Relaxed structures from a DFT study of these cases:
- N on C's site with added H near the interface of nitrided SiO2 on the polar faces of 4H-SiC
- N on C's site near the interface of nitrided SiO2 on the polar faces of 4H-SiC

They can include metastable forms and reference structures, such as a clean host or a free molecule. Learned potentials proposed many of the starting structures, and made any amorphous part.

A periodic cell (C82H4N14O62Si122, charge +2), relaxed in r2SCAN:
284
Lattice="11.0972 0 0 -0.4268 11.089 0 -0.4669 -0.38 26.8402" pbc="T T T"
C 7.986 0.703 0.545
C 2.027 2.06 0.714
C 3.288 7.287 0.69
C 0.211 7.949 0.683
C 10.13 2.94 0.795
C 6.343 6.514 0.752
N 5.006 1.377 0.924
C 1.217 5.058 0.863
N 8.376 8.787 0.886
N 5.407 9.566 0.865
N 2.451 10.25 0.942
N 10.544 10.971 0.897
N 7.096 3.607 0.972
N 4.195 4.284 0.972
N 9.252 5.824 1.007
Si 7.105 10.008 1.245
Si 9.73 1.136 1.301
Si 6.682 1.902 1.345
Si 5.03 7.852 1.27
Si 1.996 8.55 1.323
Si 10.048 9.289 1.286
Si 1.578 0.324 1.352
Si 3.758 2.588 1.353
Si 0.765 3.332 1.42
Si 8.778 4.135 1.424
Si 5.843 4.776 1.428
Si 2.946 5.514 1.419
Si 8.051 7.076 1.395
Si 4.141 10.757 1.353
Si -0.156 6.249 1.459
C 1.579 0.377 3.249
C 9.685 1.133 3.213
C 6.711 1.856 3.242
C 4.995 7.772 3.195
C 1.994 8.496 3.228
C 10.127 9.238 3.208
C 7.131 10.027 3.184
C 4.144 10.732 3.247
C 3.715 2.59 3.257
C 0.747 3.333 3.293
C 8.833 4.087 3.298
C 5.857 4.827 3.301
C 2.884 5.562 3.293
C -0.118 6.286 3.317
C 7.982 7.056 3.277
Si 6.7 8.297 3.848
Si 8.839 10.486 3.835
Si 6.278 0.139 3.867
Si 3.289 0.868 3.88
Si 0.301 1.603 3.874
Si 8.409 2.352 3.879
Si 5.428 3.088 3.888
Si 2.455 3.827 3.902
Si 10.549 4.56 3.913
Si 7.558 5.327 3.911
Si 4.585 6.062 3.894
Si 1.593 6.785 3.897
Si 9.692 7.537 3.895
Si 3.712 9.004 3.851
Si 0.723 9.737 3.861
C 6.277 0.136 5.779
C 3.292 0.871 5.783
C 0.303 1.605 5.776
C 8.414 2.35 5.782
C 5.435 3.092 5.785
C 2.45 3.832 5.795
C 10.551 4.567 5.803
C 7.56 5.323 5.801
C 4.582 6.061 5.791
C 1.589 6.788 5.798
C 9.69 7.535 5.793
C 6.696 8.281 5.769
C 3.712 9.002 5.771
C 0.728 9.733 5.77
C 8.838 10.478 5.753
Si 1.584 0.367 6.38
Si 9.692 1.109 6.378
Si 6.709 1.859 6.4
Si 3.731 2.598 6.394
Si 0.739 3.332 6.393
Si 8.835 4.083 6.392
Si 5.854 4.821 6.404
Si 2.878 5.56 6.399
Si -0.126 6.302 6.398
Si 7.979 7.049 6.401
Si 4.995 7.782 6.401
Si 2.008 8.511 6.402
Si 10.119 9.256 6.394
Si 7.13 9.998 6.388
Si 4.143 10.728 6.394
C 1.588 0.36 8.276
C 9.692 1.106 8.272
C 6.71 1.862 8.303
C 3.738 2.601 8.284
C 0.74 3.332 8.288
C 8.83 4.09 8.28
C 5.852 4.82 8.307
C 2.88 5.56 8.295
C -0.131 6.306 8.295
C 7.981 7.046 8.311
C 4.991 7.776 8.311
C 2.005 8.508 8.321
C 10.121 9.258 8.309
C 7.128 9.995 8.297
C 4.141 10.725 8.309
Si -0.114 -0.102 8.914
Si 7.988 0.631 8.918
Si 5.002 1.366 8.921
Si 2.042 2.074 8.867
Si 10.097 2.84 8.854
Si 7.135 3.592 8.922
Si 4.15 4.323 8.93
Si 1.168 5.086 8.875
Si 9.265 5.805 8.917
Si 6.272 6.544 8.926
Si 3.286 7.277 8.935
Si 0.294 8.021 8.934
Si 8.41 8.774 8.919
Si 5.423 9.495 8.927
Si 2.433 10.231 8.932
C 2.059 2.056 10.737
C 10.091 2.842 10.716
C -0.106 -0.093 10.836
C 7.991 0.637 10.83
C 4.999 1.364 10.83
C 7.144 3.599 10.832
C 1.171 5.092 10.752
C 9.264 5.809 10.846
C 6.272 6.546 10.838
C 8.411 8.786 10.832
C 5.415 9.484 10.842
C 4.154 4.325 10.854
C 3.27 7.269 10.875
C 0.28 8.015 10.891
C 2.427 10.216 10.876
Si 0.743 3.314 11.139
Si 9.709 1.154 11.419
Si 6.704 1.876 11.435
Si 3.714 2.594 11.449
Si 8.868 4.066 11.434
Si -0.12 6.253 11.45
Si 7.98 7.062 11.415
Si 1.985 8.492 11.448
Si 10.107 9.293 11.442
Si 7.116 10.01 11.44
Si 4.149 10.73 11.444
Si 1.596 0.39 11.477
Si 5.87 4.82 11.47
Si 2.852 5.527 11.473
Si 4.983 7.754 11.465
C 0.779 3.253 12.868
C 9.729 1.205 13.329
C 6.688 1.891 13.312
C 7.928 7.091 13.305
C 7.101 10.023 13.345
C 4.128 10.705 13.345
C 3.707 2.602 13.368
C 8.923 4.073 13.376
C 5.919 4.835 13.395
C 2.855 5.494 13.424
C 0.026 6.089 13.398
C 4.914 7.722 13.396
N 1.961 8.481 13.366
C 10.11 9.381 13.377
C 1.617 0.371 13.485
Si 0.385 1.787 13.903
Si 8.401 2.381 13.94
Si 2.238 3.697 13.894
Si -0.324 4.257 13.906
Si 7.659 5.336 13.943
Si 3.681 8.999 13.91
Si 8.773 10.643 13.948
Si 6.25 0.179 13.961
Si 3.347 0.887 14.014
Si 5.432 3.13 14.003
H 10.286 6.442 14.021
Si 6.602 8.305 13.975
Si 4.569 5.949 14.065
Si 1.625 6.671 14.121
Si 9.33 7.931 14.065
Si 0.709 9.756 14.085
C 0.768 3.239 15.206
H 6.627 8.279 15.456
O 3.427 8.944 15.504
O 3.639 0.963 15.635
O 8.385 2.212 15.577
O 7.925 5.508 15.55
O 8.552 10.774 15.584
N 6.295 0.423 15.699
O 4.55 5.69 15.701
N 9.416 7.872 15.73
N 5.372 3.115 15.759
N 0.732 9.416 15.794
N 1.635 6.811 15.858
Si 7.911 0.782 16.224
Si 5.049 1.478 16.316
H 0.746 3.216 16.294
Si 2.124 8.445 16.325
Si 8.945 6.354 16.471
O 10.347 5.507 16.625
Si -0.626 8.842 16.74
Si 5.012 4.507 16.756
Si 0.599 6.267 17.185
O 6.129 5.193 17.715
O 0.026 7.708 17.693
O 7.905 0.88 17.794
O 3.913 3.944 17.84
O 8.213 6.793 17.799
O 2.606 8.437 17.828
O 9.806 9.773 17.849
O 4.899 1.532 17.923
O 1.133 5.665 18.596
Si 6.851 6.362 18.572
O 5.929 7.685 18.71
Si 3.997 2.608 18.783
O 0.254 0.727 18.898
O 2.515 2.009 18.983
Si 7.599 0.394 19.307
O 2.032 10.435 19.329
O 6.001 10.354 19.325
Si 10.009 10.527 19.276
Si 2.451 8.877 19.378
Si 1.719 0.77 19.606
O 8.973 -0.26 19.8
Si 5.518 8.854 19.769
O 7.421 5.81 19.962
Si 0.666 6.376 20.044
O 3.924 8.802 20.013
O 10.128 6.214 20.102
O 1.402 7.844 20.064
O 7.406 1.748 20.151
O 4.641 2.829 20.229
O -0.373 9.837 20.584
Si 8.799 5.52 20.775
O 8.926 3.895 20.872
O 1.462 0.86 21.211
O 6.222 8.462 21.155
Si 7.917 2.716 21.365
O 1.192 5.661 21.392
Si 5.13 2.626 21.761
O 6.549 3.395 21.924
Si 0.224 10.682 21.869
O 5.437 1.079 22.155
O 8.582 6.15 22.23
O 7.606 10.426 22.168
O 8.653 1.837 22.508
Si 6.609 9.213 22.523
O 10.533 0.065 22.792
O 3.975 3.124 22.752
O 1.266 9.888 22.817
Si 8.973 0.331 23.018
Si 1.296 5.788 23.005
O 5.311 9.818 23.26
O 2.352 6.929 23.44
Si 5.276 0.246 23.539
O 1.829 4.377 23.549
Si 7.73 6.612 23.506
O 7.338 8.165 23.463
O 6.401 5.702 23.664
O -0.1 6.136 23.727
O 3.714 0.23 23.868
Si 3.181 3.664 24.043
Si 2.044 10.352 24.174
O 8.618 0.009 24.58
O 4.597 7.315 24.697
O 6.135 0.88 24.779
O 4.2 4.678 24.783
Si 5.3 5.856 24.828
O 8.636 6.534 24.821
Si 3 7.522 24.79
O 2.589 9.058 24.946
O 1.506 0.125 25.134
O 2.646 2.534 25.07
Si 10.129 6.052 25.093
O -0.057 2.152 25.203
O 8.267 2.372 25.347
Si 7.596 0.872 25.512
O 9.991 4.469 25.457
Si 1.421 1.651 25.676
Si 9.735 2.912 25.813
O 2.529 6.694 26.116
O -0.28 7.144 26.117
O 6.138 5.855 26.206
H 0.794 4.683 26.613

A periodic cell (C82H4N14O62Si122, charge +2), relaxed in r2SCAN:
284
Lattice="11.0972 0 0 -0.4268 11.089 0 -0.4669 -0.38 26.8402" pbc="T T T"
C 7.985 0.703 0.542
C 2.027 2.059 0.71
C 6.345 6.513 0.749
C 3.287 7.288 0.689
C 0.211 7.948 0.683
C 10.131 2.938 0.791
N 5.005 1.377 0.92
C 1.217 5.057 0.862
N 8.376 8.786 0.884
N 5.406 9.566 0.861
N 2.451 10.248 0.94
N 10.544 10.97 0.894
N 7.096 3.606 0.969
N 4.194 4.283 0.971
N 9.252 5.823 1.007
Si 7.104 10.009 1.238
Si 1.578 0.324 1.345
Si 9.729 1.135 1.294
Si 6.681 1.901 1.34
Si 3.757 2.587 1.349
Si 5.03 7.852 1.262
Si 1.995 8.55 1.322
Si 10.047 9.288 1.282
Si 4.14 10.758 1.347
Si 0.765 3.33 1.414
Si 8.779 4.133 1.417
Si 5.843 4.775 1.423
Si 2.946 5.514 1.415
Si 8.051 7.076 1.392
Si -0.156 6.248 1.455
C 1.579 0.377 3.244
C 9.684 1.132 3.206
C 6.709 1.855 3.238
C 4.995 7.771 3.188
C 1.994 8.496 3.227
C 10.126 9.238 3.206
C 7.128 10.028 3.178
C 4.143 10.732 3.243
C 3.714 2.589 3.254
C 0.746 3.332 3.29
C 8.832 4.085 3.295
C 5.856 4.825 3.296
C 2.883 5.562 3.292
C -0.118 6.285 3.315
C 7.982 7.056 3.276
Si 6.698 8.298 3.84
Si 3.714 9.005 3.844
Si 8.836 10.486 3.827
Si 6.276 0.139 3.863
Si 3.288 0.868 3.877
Si 0.299 1.6 3.868
Si 8.406 2.349 3.872
Si 5.426 3.087 3.886
Si 2.455 3.826 3.897
Si 10.548 4.559 3.907
Si 7.556 5.326 3.904
Si 4.587 6.062 3.887
Si 1.592 6.784 3.892
Si 9.691 7.536 3.889
Si 0.723 9.739 3.856
C 8.833 10.479 5.745
C 6.275 0.136 5.776
C 3.29 0.871 5.784
C 0.299 1.6 5.77
C 8.41 2.344 5.774
C 5.431 3.091 5.786
C 2.449 3.831 5.791
C 10.549 4.566 5.802
C 7.557 5.321 5.795
C 4.585 6.062 5.785
C 1.588 6.788 5.798
C 9.689 7.534 5.791
C 6.692 8.283 5.76
C 3.716 9.003 5.763
C 0.728 9.735 5.766
Si 1.583 0.368 6.382
Si 9.688 1.107 6.375
Si 6.705 1.857 6.4
Si 3.728 2.597 6.398
Si 0.737 3.323 6.379
Si 8.828 4.073 6.378
Si 5.852 4.82 6.404
Si 2.885 5.56 6.386
Si -0.128 6.301 6.386
Si 7.97 7.051 6.385
Si 4.995 7.783 6.398
Si 2.015 8.516 6.387
Si 10.114 9.263 6.379
Si 7.126 9.998 6.386
Si 4.142 10.729 6.395
C 1.586 0.362 8.281
C 9.688 1.104 8.269
C 6.705 1.859 8.304
C 3.731 2.601 8.292
C 0.735 3.319 8.271
C 8.821 4.072 8.261
C 5.85 4.818 8.309
C 2.892 5.562 8.279
C -0.133 6.306 8.324
C 7.966 7.051 8.29
C 4.989 7.777 8.308
C 2.02 8.517 8.301
C 10.111 9.27 8.287
C 7.126 9.993 8.294
C 4.141 10.726 8.31
Si 1.2 5.048 8.821
Si -0.119 -0.099 8.921
Si 7.984 0.627 8.924
Si 4.998 1.366 8.931
Si 2.037 2.073 8.884
Si 10.093 2.832 8.855
Si 7.126 3.584 8.929
Si 4.152 4.321 8.941
Si 9.21 5.787 8.859
Si 6.264 6.544 8.933
Si 3.29 7.279 8.937
Si 0.309 8.076 8.873
Si 8.406 8.774 8.92
Si 5.422 9.495 8.934
Si 2.436 10.238 8.94
C 10.088 2.833 10.717
C 1.194 5.073 10.706
C -0.111 -0.103 10.838
C 7.986 0.631 10.83
C 4.989 1.368 10.836
C 2.038 2.069 10.761
C 7.143 3.598 10.837
C 9.233 5.791 10.786
C 6.276 6.544 10.841
C 0.297 8.053 10.829
C 8.415 8.776 10.826
C 5.415 9.483 10.844
C 4.144 4.332 10.866
Si -0.128 6.29 10.875
C 3.273 7.27 10.877
C 2.424 10.218 10.881
Si 0.719 3.319 11.178
Si 9.704 1.137 11.435
Si 6.699 1.87 11.445
Si 8.872 4.048 11.45
Si 7.983 7.059 11.438
Si 1.587 0.39 11.496
Si 3.703 2.6 11.469
Si 5.87 4.82 11.486
Si 2.85 5.542 11.498
Si 4.994 7.754 11.486
Si 1.999 8.492 11.467
Si 10.1 9.285 11.47
Si 7.118 10.001 11.453
Si 4.149 10.729 11.456
H -0.087 6.089 12.691
C 0.724 3.354 12.912
C 9.73 1.162 13.336
C 6.68 1.877 13.316
C 8.003 7.053 13.307
C 7.114 10.002 13.345
C 4.129 10.704 13.349
C 3.688 2.612 13.383
C 8.911 4.048 13.379
C 5.909 4.83 13.405
C 2.818 5.517 13.447
C 4.949 7.72 13.412
N 1.971 8.482 13.368
C 10.13 9.289 13.384
C 1.607 0.391 13.487
C -0.134 6.235 13.788
Si 0.362 1.814 13.907
Si 8.402 2.347 13.939
Si 2.212 3.717 13.922
Si 3.704 8.993 13.924
Si 6.26 0.156 13.966
Si 3.342 0.889 14.023
Si 5.427 3.125 14.013
Si -0.384 4.315 14.044
Si 7.667 5.327 13.951
Si 9.639 7.604 14.039
Si 6.694 8.265 13.98
Si 8.803 10.554 13.958
Si 4.566 5.955 14.076
Si 0.7 9.755 14.085
Si 1.608 6.694 14.213
C 0.742 3.219 15.247
H 6.687 8.245 15.459
O 3.433 8.954 15.513
O 3.645 0.96 15.641
O 8.393 2.182 15.575
O 7.978 5.468 15.558
O 8.559 10.736 15.588
N 6.301 0.405 15.703
O 4.556 5.678 15.707
N 9.454 7.827 15.728
N 5.381 3.104 15.766
N 0.733 9.411 15.794
N 1.706 6.823 15.941
Si 7.925 0.748 16.223
Si 5.06 1.466 16.323
H 0.744 3.15 16.334
Si 2.135 8.481 16.364
Si 8.987 6.34 16.481
O 10.388 5.488 16.703
Si -0.639 8.811 16.731
Si 5.025 4.499 16.761
Si 0.629 6.282 17.236
O 6.144 5.185 17.717
O 0.064 7.731 17.727
O 7.913 0.865 17.794
O 3.925 3.94 17.845
O 8.241 6.766 17.807
O 9.786 9.746 17.845
O 4.901 1.524 17.93
O 2.622 8.553 17.862
O 1.177 5.683 18.641
Si 6.879 6.348 18.572
O 5.965 7.678 18.712
O 0.322 0.675 18.849
Si 4.014 2.61 18.793
O 2.53 2.027 19.023
Si 7.632 0.398 19.316
Si 10.038 10.51 19.254
Si 2.492 8.903 19.434
O 6.048 10.343 19.353
O 2.118 10.472 19.478
Si 1.739 0.782 19.64
O 9.026 -0.214 19.811
Si 5.561 8.838 19.779
O 7.44 5.796 19.968
O 3.972 8.773 20.041
O 10.153 6.233 20.128
Si 0.694 6.397 20.071
O 1.442 7.859 20.102
O 7.43 1.758 20.154
O 4.676 2.843 20.231
O -0.354 9.826 20.574
Si 8.821 5.53 20.783
O 8.955 3.905 20.896
O 1.39 0.904 21.227
O 6.265 8.434 21.165
Si 7.946 2.719 21.372
O 1.213 5.662 21.411
Si 5.155 2.632 21.764
O 6.577 3.391 21.943
Si 0.217 10.679 21.864
O 5.448 1.08 22.151
O 8.59 6.172 22.234
O 7.593 10.437 22.165
O 8.686 1.834 22.51
Si 6.616 9.21 22.526
O 10.528 0.008 22.814
O 3.996 3.13 22.757
O 1.286 9.9 22.798
Si 8.976 0.321 23.018
Si 1.31 5.787 23.018
O 5.305 9.811 23.247
O 2.366 6.93 23.448
Si 5.281 0.243 23.528
Si 7.736 6.628 23.509
O 7.348 8.183 23.49
O 1.842 4.377 23.566
O 6.403 5.72 23.661
O -0.088 6.135 23.736
O 3.721 0.238 23.864
Si 3.197 3.664 24.047
Si 2.051 10.359 24.161
O 8.617 0.004 24.582
O 4.604 7.322 24.724
O 6.136 0.873 24.775
O 4.212 4.681 24.792
Si 5.309 5.862 24.829
O 8.639 6.532 24.826
Si 3.006 7.531 24.795
O 2.593 9.067 24.942
O 1.511 0.127 25.126
O 2.659 2.533 25.074
Si 10.132 6.051 25.093
O -0.051 2.155 25.2
O 8.268 2.37 25.345
Si 7.596 0.87 25.506
O 9.992 4.468 25.461
Si 1.428 1.652 25.668
Si 9.737 2.91 25.806
O 2.521 6.703 26.117
O -0.279 7.143 26.12
O 6.152 5.851 26.206
H 0.794 4.682 26.611

A periodic cell (C82H4N14O62Si122, charge +2), relaxed in r2SCAN:
284
Lattice="11.0972 0 0 -0.4268 11.089 0 -0.4669 -0.38 26.8402" pbc="T T T"
C 7.986 0.703 0.54
C 2.026 2.057 0.713
C 3.288 7.288 0.692
C 0.21 7.949 0.685
C 10.13 2.939 0.791
C 6.345 6.514 0.751
N 5.007 1.376 0.923
C 1.218 5.058 0.861
N 8.379 8.787 0.885
N 5.408 9.567 0.863
N 2.452 10.249 0.944
N 10.545 10.971 0.897
N 7.097 3.607 0.969
N 4.195 4.285 0.973
N 9.255 5.824 1.008
Si 7.107 10.01 1.238
Si 1.578 0.324 1.349
Si 9.729 1.137 1.294
Si 6.684 1.902 1.339
Si 3.758 2.587 1.348
Si 5.03 7.853 1.265
Si 1.996 8.551 1.322
Si 10.05 9.29 1.284
Si 4.142 10.757 1.349
Si 0.765 3.33 1.412
Si 8.78 4.134 1.418
Si 5.845 4.777 1.425
Si 2.947 5.515 1.417
Si 8.053 7.076 1.391
Si -0.153 6.249 1.458
C 9.685 1.134 3.207
C 6.713 1.857 3.238
C 4.997 7.773 3.195
C 1.996 8.497 3.23
C 10.13 9.239 3.21
C 7.133 10.029 3.177
C 4.146 10.732 3.248
C 1.58 0.376 3.25
C 3.716 2.591 3.253
C 0.748 3.333 3.286
C 8.834 4.088 3.293
C 5.86 4.827 3.298
C 2.885 5.563 3.295
C -0.114 6.287 3.318
C 7.984 7.056 3.273
Si 6.706 8.299 3.841
Si 3.713 9.005 3.848
Si 8.84 10.489 3.828
Si 6.284 0.141 3.86
Si 3.291 0.871 3.874
Si 0.3 1.606 3.867
Si 8.41 2.353 3.875
Si 5.43 3.089 3.885
Si 2.455 3.825 3.896
Si 10.549 4.558 3.907
Si 7.561 5.328 3.908
Si 4.589 6.061 3.889
Si 1.595 6.788 3.896
Si 9.692 7.538 3.89
Si 0.727 9.737 3.861
C 8.84 10.483 5.745
C 6.287 0.139 5.77
C 3.295 0.875 5.778
C 0.3 1.61 5.767
C 8.416 2.352 5.779
C 5.436 3.093 5.785
C 2.449 3.828 5.787
C 10.552 4.565 5.795
C 7.562 5.324 5.799
C 4.586 6.061 5.786
C 1.593 6.793 5.81
C 9.692 7.536 5.787
C 6.705 8.284 5.759
C 3.715 9.003 5.782
C 0.734 9.735 5.784
Si 1.582 0.383 6.367
Si 9.692 1.112 6.378
Si 6.713 1.862 6.4
Si 3.733 2.6 6.395
Si 0.738 3.334 6.391
Si 8.836 4.083 6.394
Si 5.858 4.821 6.407
Si 2.884 5.55 6.385
Si -0.131 6.296 6.384
Si 7.983 7.048 6.402
Si 5.012 7.78 6.386
Si 2.014 8.514 6.4
Si 10.112 9.26 6.383
Si 7.135 10 6.386
Si 4.156 10.738 6.379
C 1.577 0.386 8.255
C 9.694 1.106 8.269
C 6.715 1.865 8.303
C 3.738 2.601 8.288
C 0.738 3.34 8.286
C 8.831 4.088 8.278
C 5.854 4.821 8.309
C 2.882 5.539 8.272
C -0.136 6.293 8.272
C 7.991 7.045 8.31
C 5.022 7.778 8.285
C 10.109 9.27 8.289
C 7.132 9.997 8.295
C 4.166 10.74 8.283
C 2.015 8.514 8.427
Si -0.118 -0.098 8.92
Si 7.991 0.632 8.927
Si 5.013 1.378 8.93
Si 2.037 2.094 8.881
Si 10.095 2.839 8.862
Si 7.137 3.592 8.931
Si 4.156 4.316 8.942
Si 1.166 5.088 8.879
Si 9.264 5.796 8.929
Si 6.291 6.54 8.937
Si 3.365 7.213 8.883
Si 0.215 7.999 8.89
Si 8.406 8.773 8.934
Si 5.433 9.499 8.927
Si 2.461 10.333 8.878
C 10.088 2.836 10.718
Si 2.026 8.516 10.674
C -0.104 -0.097 10.837
C 7.991 0.634 10.832
C 4.997 1.367 10.835
C 2.045 2.065 10.753
C 7.14 3.601 10.834
C 1.168 5.105 10.75
C 9.283 5.805 10.844
C 6.28 6.548 10.843
C 3.317 7.244 10.81
C 0.273 8.015 10.837
C 8.428 8.78 10.84
C 5.42 9.485 10.838
C 2.444 10.279 10.807
C 4.144 4.333 10.864
Si 0.73 3.329 11.156
Si 9.707 1.147 11.439
Si 6.705 1.876 11.446
Si 8.867 4.063 11.445
Si 7.996 7.048 11.446
Si 1.581 0.395 11.499
Si 3.706 2.6 11.467
Si 5.867 4.822 11.485
Si 2.836 5.536 11.491
Si -0.108 6.264 11.494
Si 5 7.761 11.484
Si 10.124 9.295 11.482
Si 7.128 10.003 11.455
Si 4.159 10.728 11.453
H 1.658 8.335 12.649
C 0.734 3.322 12.884
C 9.724 1.164 13.341
C 6.676 1.878 13.316
C 7.989 7.057 13.314
C 7.106 10.003 13.345
C 3.685 2.611 13.379
C 8.898 4.047 13.369
C 5.899 4.831 13.401
C 2.814 5.528 13.443
C 4.931 7.721 13.413
C 10.131 9.3 13.404
C 4.109 10.692 13.351
C 1.599 0.388 13.51
C -0.119 6.268 13.462
N 1.924 8.465 13.625
Si 0.349 1.833 13.912
Si 8.4 2.35 13.944
Si 2.208 3.725 13.905
Si -0.383 4.367 13.918
Si 7.655 5.326 13.943
Si 6.253 0.156 13.962
Si 3.334 0.892 14.027
Si 5.422 3.125 14.01
Si 9.66 7.579 13.992
Si 6.689 8.265 13.982
Si 3.699 8.986 13.97
Si 8.796 10.554 13.961
Si 4.551 5.951 14.077
Si 1.539 6.647 14.211
Si 0.66 9.785 14.188
C 0.734 3.294 15.211
H 6.674 8.253 15.461
O 3.641 0.959 15.642
O 8.387 2.175 15.578
O 7.944 5.446 15.553
O 3.427 8.933 15.565
O 8.551 10.727 15.592
N 6.294 0.4 15.698
O 4.538 5.674 15.708
N 9.492 7.769 15.697
N 5.374 3.102 15.764
N 1.619 6.783 15.936
N 0.71 9.427 15.888
Si 7.917 0.742 16.222
Si 5.058 1.465 16.32
H 0.719 3.266 16.3
Si 2.107 8.433 16.384
Si 8.965 6.31 16.466
O 10.342 5.44 16.73
Si 5.007 4.493 16.761
Si 10.429 8.769 16.762
Si 0.581 6.238 17.256
O 6.118 5.18 17.723
O 7.897 0.851 17.793
O 3.903 3.923 17.837
O 8.204 6.782 17.773
O 0.022 7.686 17.763
O 4.904 1.518 17.928
O 2.609 8.42 17.881
O 9.705 9.68 17.869
Si 6.858 6.353 18.56
O 1.15 5.643 18.655
O 5.938 7.676 18.712
O 0.29 0.622 18.814
Si 3.987 2.588 18.779
O 2.508 1.978 18.969
Si 7.607 0.393 19.316
Si 9.997 10.475 19.253
Si 2.473 8.851 19.432
O 6.025 10.337 19.356
O 2.081 10.416 19.409
Si 1.717 0.733 19.588
O 9.002 -0.204 19.825
Si 5.538 8.833 19.784
O 7.43 5.806 19.955
O 7.391 1.755 20.147
O 10.136 6.217 20.138
Si 0.675 6.364 20.083
O 1.426 7.825 20.13
O 3.95 8.768 20.055
O 4.619 2.819 20.231
O -0.385 9.801 20.575
Si 8.798 5.523 20.782
O 8.92 3.897 20.89
O 1.393 0.867 21.18
O 6.248 8.428 21.167
Si 7.907 2.716 21.363
O 1.192 5.624 21.422
Si 5.117 2.624 21.758
Si 0.2 10.67 21.847
O 6.536 3.392 21.925
O 5.425 1.077 22.156
O 8.569 6.16 22.236
O 7.584 10.425 22.168
O 8.642 1.833 22.507
Si 6.603 9.203 22.528
O 10.518 0.037 22.79
O 3.965 3.127 22.757
O 1.263 9.9 22.797
Si 8.962 0.324 23.009
Si 1.293 5.773 23.026
O 5.294 9.807 23.25
O 2.355 6.915 23.448
Si 5.268 0.238 23.533
Si 7.722 6.619 23.512
O 7.332 8.174 23.493
O 1.818 4.369 23.597
O 6.391 5.709 23.665
O -0.104 6.139 23.738
O 3.708 0.227 23.872
Si 3.182 3.658 24.055
Si 2.032 10.352 24.16
O 8.616 0.007 24.577
O 4.591 7.316 24.72
O 6.13 0.869 24.776
O 4.201 4.674 24.796
Si 5.296 5.857 24.832
O 8.626 6.528 24.83
Si 2.993 7.523 24.793
O 2.571 9.056 24.938
O 1.497 0.12 25.13
O 2.658 2.521 25.083
Si 10.121 6.051 25.096
O -0.054 2.155 25.203
O 8.264 2.37 25.346
Si 7.592 0.869 25.502
O 9.987 4.468 25.464
Si 1.421 1.645 25.671
Si 9.733 2.909 25.806
O 2.516 6.699 26.122
O -0.287 7.144 26.122
O 6.141 5.852 26.208
H 0.795 4.686 26.611
